At the HSE06 on r²SCAN geometries level, crystalline GaP (F-43m) containing 6.25 Ge_P impurities per hundred P sites (1.5×10²¹ cm⁻³) (regularly spaced neutral dopants, constrained to the pristine r2SCAN cell, no SO coupling) (remark: not checked against measurements) shows a penetration of the Fermi level into the valence band of the impurity-free host with as many holes in a uniform negative background of 0.346 eV. At the TASK on r²SCAN geometries level, InAlP$_2$ (space group P-4m2) in which Mg replaces 6.25% of the Al atoms (6.8×10²⁰ cm⁻³) (ordered alloy, periodic dopants in charge state q = 0, undoped lattice parameters from r2SCAN, w/o SOC) (remark: not checked against measurements) shows a penetration of the Fermi level into the valence band of the impurity-free host with as many holes in a uniform negative background of 0.218 eV. According to TASK on r²SCAN geometries, crystalline AlSb (F-43m) containing 6.25 Mg_Al impurities per hundred Al sites (1.1×10²¹ cm⁻³) (periodically arranged neutral impurities, cell dimensions from r2SCAN+rVV10 for the undoped crystal, no spin-orbit interaction) (remark: not checked against measurements) has a rigid-band Fermi energy measured downward from the valence band edge of the dopant-free host at matched hole density of 0.283 eV and an electronic density of states at E$_F$ from the undoped band structure, held rigid with the same number of valence band holes of 5.9e+21 per eV per cm³. According to LAK on r²SCAN geometries, AlSb (F-43m) with Zn replacing 1.56% of the Al atoms (2.7×10²⁰ cm⁻³) (periodically arranged neutral impurities, cell dimensions from r2SCAN+rVV10 for the undoped crystal, no spin-orbit interaction) (remark: not checked against measurements) has an ε$_v$ − ε$_F$ of 0.112 eV and an ε$_c$ − ε$_F$ of 1.719 eV. According to TASK on r²SCAN geometries, BP (F-43m) with Be on 3.12% of the B sites (1.3×10²¹ cm⁻³) (periodic array of neutral dopants, at the undoped r2SCAN lattice, no spin-orbit coupling) (remark: not checked against measurements) has a penetration of the Fermi level into the valence band of the impurity-free host with as many holes in a uniform negative background of 0.404 eV. At the LAK on r²SCAN geometries level, AlAs (F-43m) with C on 3.12% of the As sites (6.8×10²⁰ cm⁻³) (periodic array of neutral dopants, at the undoped r2SCAN lattice, no spin-orbit coupling) (remark: not checked against measurements) shows a rigid-band Fermi energy measured downward from the valence band edge of the dopant-free host at matched hole density of 0.146 eV and an electronic density of states at E$_F$ from the undoped band structure, held rigid with the same number of valence band holes of 6.9e+21 per eV per cm³. According to TASK on r²SCAN+rVV10 geometries, Zn-substituted γ-InSe (R3m, 6.25% Zn on the In site, 1.1×10²¹ cm⁻³) (bulk layered crystal, periodic neutral dopants, site beside 3 Se and 1 In (lower half of its layer, along z), undoped r2SCAN+rVV10 lattice, site symmetry 3m, no SOC) (remark: not checked against measurements; another form is close in energy, and other methods may prefer it) has a rigid-band Fermi energy measured downward from the valence band edge of the dopant-free host at matched hole density of 0.483 eV and an electronic density of states at E$_F$ from the undoped band structure, held rigid with the same number of valence band holes of 3.9e+21 per eV per cm³. According to DFT (r2SCAN), GaAlAs$_2$ (space group P-4m2) in which Mg replaces 6.25% of the Ga atoms (6.8×10²⁰ cm⁻³) (ordered alloy, periodic dopants in charge state q = 0, undoped lattice parameters from r2SCAN, w/o SOC) (remark: not checked against measurements) has an ε$_v$ − ε$_F$ of 0.174 eV and an ε$_c$ − ε$_F$ of 1.642 eV. According to TASK on r²SCAN geometries, CdTe (F-43m) with P replacing 6.25% of the Te atoms (9.0×10²⁰ cm⁻³) (periodically arranged neutral impurities, cell dimensions from r2SCAN+rVV10 for the undoped crystal, no spin-orbit interaction) (remark: not checked against measurements) has a rigid-band Fermi energy measured downward from the valence band edge of the dopant-free host at matched hole density of 0.199 eV and an electronic density of states at E$_F$ from the undoped band structure, held rigid with the same number of valence band holes of 7.1e+21 per eV per cm³. At the TASK on r²SCAN geometries level, crystalline SiGe (F-43m) containing 6.25 Mg_Ge impurities per hundred Ge sites (1.5×10²¹ cm⁻³) (ordered alloy, periodic dopants in charge state q = 0, undoped lattice parameters from r2SCAN, w/o SOC) (remark: not checked against measurements) shows a rigid-band Fermi energy measured downward from the valence band edge of the dopant-free host at matched hole density of 0.744 eV and an electronic density of states at E$_F$ from the undoped band structure, held rigid with the same number of valence band holes of 7e+21 per eV per cm³. At the LAK on r²SCAN geometries level, BP (F-43m) with Be replacing 1.56% of the B atoms (6.7×10²⁰ cm⁻³) (regularly spaced neutral dopants, constrained to the pristine r2SCAN cell, no SO coupling) (remark: not checked against measurements) shows a rigid-band Fermi energy measured downward from the valence band edge of the dopant-free host at matched hole density of 0.231 eV and an electronic density of states at E$_F$ from the undoped band structure, held rigid with the same number of valence band holes of 4.5e+21 per eV per cm³.